{"compound": "GeCu2O4", "space_group": "C2/c", "system": "substitutional chromium impurity at the germanium site, substitution level 1/4", "method": "HSE06 hybrid DFT", "remark": "doubtful", "calculated widest gap near the Fermi level [eV]": 2.680}
{"compound": "NbPt4Pd2", "space_group": "C2/m", "system": "(100) surface, 8.7 Å film", "method": "HSE12", "remark": "doubtful: it includes the strain energy of another functional's geometry", "surface energy [J/m2]": 2.0}